Calculated properties

GW (G0W0 from PBEsol) gives 3R-MoS2 (R3m) (at 0.5 GPa) a calculated minimum vertical band gap of 2.290 eV.